DFT results

RPBE//r²SCAN+rVV10 run on Ge(100)(2×1) with two H atoms per dimer (one on each Ge), etch step (*Ge)GeBr3 → *GeBr + GeBr2(g) (GeBr2 leaving; once the site has reacted with 2 HBr), simulation cell of 1.28 nm² (remark: r2SCAN+rVV10 missed its lab check on desorption; may include the relief of strain in an etched pit) finished: ΔE for the reaction giving separated products = -0.15 eV
HSE06-D3(BJ)//r²SCAN+rVV10 run on clean Si₀.₅Ge₀.₅(001)-(2×1) strained to Si (−2.0%), reaction Sn (adatom) + Si (top layer) → Sn (top layer) + Si (adatom) (an adatom's exchange into the top layer), A = 2.36 nm² per surface cell (remark: not checked against measurements; one random arrangement of the alloy) finished: reaction energy = 0.79 eV, reaction energy to the product, at the best site found = 0.49 eV
r²SCAN+rVV10//rev-vdW-DF2 run on elementary step H₂* → 2 H* on the Si-terminated (112) surface of tetragonal WSi₂ bearing 9.6 preadsorbed Cl per nm², in-plane cell area 1.24 nm² (remark: not checked against measurements; a stray imaginary mode, so a lower structure may lie near; the surface itself rearranges; the layer rearranges into a lower form than its reference; the search may have missed a lower arrangement of the layer; may include a further rebuilding of the surface) finished: reaction energy E_rxn, non-interacting separate adsorbates = -0.36 eV
rev-vdW-DF2 run on elementary step CHCCCHCO* + * → CHCCCHC* + O* on Ir(100) (remark: not checked against measurements) finished: reaction energy E_rxn, non-interacting separate adsorbates = 0.31 eV
RPBE//r²SCAN+rVV10 run on hydroxylated anatase TiO₂(001) with 4.7 terminal OH/nm², reaction O-H* + O-Ti(OMe)3* → (O)2Ti(OMe)2* + MeOH (later ligand exchange; following O-H* + Ti(OMe)4 → O-Ti(OMe)3* + MeOH; the grafted Ti is bonded to one O and one OH of the surface), A = 1.28 nm² per surface cell (remark: not checked against measurements; may be largely strain; other bonds change too) finished: overall reaction energy, products separated = 0.67 eV, energy cost of desorbing the gaseous product from the surface = -0.30 eV
optB88-vdW//rev-vdW-DF2 run on reaction cyclo[CH(Si)CHCHCHCH]* → (Cp)* + Si* on Ni/Si-terminated NiSi(010) (axes b < a < c) (remark: not checked against measurements) finished: reaction energy E_rxn, non-interacting separate adsorbates = -0.29 eV
PBE0-D3(BJ) on r²SCAN+rVV10 geometries run on Nb₂O₅ in non-crystalline form, reaction Nb-O + NH3 → Nb-NH2 + H-O of one molecule with one Nb-O bond, single typical site: bond length 2.05 Å, Nb under attack with 7 O neighbors, departing O with 2 Nb neighbors and a bond angle of 110° (remark: the same calculation in r2SCAN+rVV10 missed its lab check on reaction energies; a learned potential made the glass; other bonds change too; the search is unsure in glasses with a metal; the attacked bond doesn't fully break) finished: reaction energy relative to the gas-phase molecule and the pristine glass (negative = exothermic) = 0.21 eV
rev-vdW-DF2 run on the reaction Al(CH3)F* → AlF* + CH3* on Al-terminated NiAl(100) (remark: this method puts whole depositions too far uphill) finished: reaction energy E_rxn, non-interacting separate adsorbates = -0.33 eV
optB88-vdW//rev-vdW-DF2 run on dissociation of SiH₃CH₃* into CH₃* and SiH₃* on the Si-terminated NiSi₂(111) slab precovered by CH₂CHCH₂ at 5.2 per nm², in-plane cell area 1.15 nm² (remark: not checked against measurements; the surface itself rearranges; the layer has a lower arrangement that the search missed; the search may have missed a lower arrangement of the layer) finished: reaction energy E_rxn, non-interacting separate adsorbates = 0.20 eV
RPBE//rev-vdW-DF2 run on conversion of adsorbed CH₃C(O)O and adsorbed oxygen into adsorbed CH₂C(O)O and adsorbed OH on Rh(100) (remark: not checked against measurements) finished: reaction energy E_rxn, non-interacting separate adsorbates = 0.36 eV
PBE0-D3(BJ) on r²SCAN+rVV10 geometries run on organosilicate glass (SiCOH) with one methyl group to three Si (modelled as Si30C10O55H30), reaction Si-CH3 + H2S → Si-SH + CH4 of one molecule with one Si-CH3 bond, mean over 3 typical bonds (remark: the same calculation in r2SCAN+rVV10 missed its lab check on reaction energies; the glass is a bond-switching model) finished: net reaction energy (zero at infinitely separated molecule and glass, byproduct evolved as free gas, exothermic negative) = -0.62 eV
rev-vdW-DF2 on r²SCAN+rVV10 geometries run on InGaZnO₄ in non-crystalline form, reaction Ga-O + CH3OH → Ga-OCH3 + H-O of one molecule with one Ga-O bond, for one 2.01 Å bond taken as typical, with O (coordinated to 2 Ga and 2 Zn, at 89°, 106° and 126° to the bond) displaced from the attacked Ga (5-fold coordinated by O) (remark: the same calculation in r2SCAN+rVV10 missed its lab check on reaction energies; a learned potential made the glass; other bonds change too; the search is unsure in glasses with a metal; the molecule falls apart with no barrier; includes a lasting rearrangement of the glass) finished: reaction energy relative to the gas-phase molecule and the pristine glass (negative = exothermic) = 1.85 eV